short-circuited Pd/KNbO₃/Pd heterostructure (tetragonal P4mm film, all layers (001)-oriented), 17 cation planes thick, ending in NbO2, fcc Pd strained to fit the film, abrupt single-domain model, planes counted from the interface that the polarization points away from; r2SCAN+rVV10 (remark: not checked against measurements); DOS at the Fermi level in cation layer 1: 0.11 per eV per cation; DOS at the Fermi level in cation layer 2: 0.0054 per eV per cation; DOS at the Fermi level in cation layer 3: 0.016 per eV per cation; DOS at the Fermi level in cation layer 4: 0.00026 per eV per cation; DOS at the Fermi level in cation layer 5: 0.011 per eV per cation; DOS at the Fermi level in cation layer 6: 0.00034 per eV per cation
the reaction MoH2(Cp)* → MoH(Cp)* + H* on Si-terminated tetragonal MoSi2(112); RPBE//rev-vdW-DF2; activation barrier relative to the adsorbed reactant: 0.02 eV
wurtzite-structure AlN containing 16.7 at.% magnesium and 8.33 at.% tantalum relative to total cations, (0001) layer biaxially strained by +1%, one Al₃₆Mg₈Ta₄N₄₈ quasirandom cell, no configurational averaging; r2SCAN+rVV10; effective coordination number of Al: 3.9; mean bond distance of Al to its bonded neighbours: 1.902 Å; effective coordination number of Mg: 3.9; mean bond distance of Mg to its bonded neighbours: 2.058 Å; effective coordination number of Ta: 3.9; mean bond distance of Ta to its bonded neighbours: 1.948 Å
decomposition of adsorbed Co(CH₃)Cl to adsorbed CoCl and adsorbed CH₃ on Al/Co-terminated CoAl(110); harmonic transition-state theory on optB88-vdW//rev-vdW-DF2 (remark: the same calculation in rev-vdW-DF2 missed its lab check on barriers; the program warned about an electronic state); log10 of the reverse rate coefficient in s⁻¹ per surface site at 300 °C, for unit coverages of the reacting species: 7.7
(101)-oriented α-cristobalite SiO₂ with a single-silanol surface concentration of 4.9 × 10¹⁴ cm⁻², O atom (in C2HO3Ru; bonded to H and Ru; accepting an H bond from O) of the adsorbed product of the step O-Ru(C5H5)(CO)2* + H2O → O-Ru(OH)(CO)2* + CpH (earlier: RuCpEt(CO)2 binds at O-H and loses Et as C2H6), areal coverage of 0.61 per square nanometer; r2SCAN on r2SCAN+rVV10 geometries (remark: the product may have lower forms); Bader effective charge of oxygen in the ground state: -1.19 e; q_Bader(O) with the core hole (hole charge included): -0.77 e; increase in the adsorbate's Bader electron population with the core hole (an overestimate of the charge transfer): 0.26
bare AlN(10-10), O atom (in CHO2; bonded to C, and to Al of the surface; one of 2 alike) of reacted HCOOH (split into CHO2 (on Al) and H (on N)), coverage 1.08 per nm²; r2SCAN ΔSCF on r2SCAN+rVV10 geometries (remark: not checked against measurements; other products may be lower; less sure, as electrons probably drifted into a level that the hole pulls down); O 1s core-level shift with respect to C-bound O in gaseous HCOOH: -0.77 eV; O 1s final-state shift (screening part only) vs. C-bonded O in HCOOH(g): -1.91 eV
alpha-Al2O3 (R-3c), interstitial N, in its lowest form at each charge; r²SCAN (remark: the same atoms are lower as another defect; a doubtful state; not checked against measurements); lowest principal value of the defect elastic dipole, q = -3, Fermi energy at the valence-band maximum (expansion positive): 8.3 eV; P2 (principal elastic dipole components ordered P1 ≤ P2 ≤ P3, positive = expansive), q = -3, EF = E_VBM: 38.7 eV; maximum eigenvalue of the elastic dipole tensor Pij for q = -3 and EF = E_VBM (positive = expansive): 43.0 eV
beta-trisilicon tetranitride, Ti substitutional on Si next to a N vacancy (Ti(Si)–V(N)), charge -3, spin 1, on the N site with 3 Si at a mean 1.74 Å, about Cs symmetry, nucleus: Si with 4 N at 1.67 to 1.74 Å, 4.96 Å from the atom with the most spin, mean of 2 alike; PBEsol on HSE06 geometries (remark: the ground state is unsure); N↑ − N↓ in the atom's Voronoi cell: 0.007 electrons